First-principles data

the aqueous conversion of [Cu(C7H3NO4)(H2O)2] (square pyramidal, doublet, ligand bound by 2 carboxyl O and 1 ring N) to [Cu(C7H3NO4)(H2O)3] (octahedral, doublet, ligand bound by 2 carboxyl O and 1 ring N) (balanced by liquid water; ligand, in any protonation state: dipicolinate) was studied in LC-ωPBE-D3(BJ)/SMD//B3LYP-D4 with no outer waters (remark: not checked against measurements), where its ΔG° at 25 °C equals 10.7 kJ mol⁻¹.
Within ωB97M-V/SMD//B3LYP-D4 with no outer waters, the aqueous conversion of [Sn(H3SiO4)(OH)3(H2O)2] (distorted octahedral, singlet, ligand bound by 1 O, protonated at O ×3) to [Sn(H3SiO4)(OH)3(H2O)] (trigonal bipyramidal, singlet, ligand bound by 1 O, protonated at O ×3) (balanced by liquid water; ligand, in any protonation state: silicate) (remark: not checked against measurements) is found to have a ΔG° at 25 °C of 9.0 kJ mol⁻¹.